F_S point defect in suspended monolayer 1T-PtS₂ by DFT-HSE06 (remark: such sites, shapes and spins missed their lab check) -> nearest-neighbour F–Pt distance in charge state -1 2.02 angstrom, Bader partial charge on the F atom, cell charge -1 -0.68 e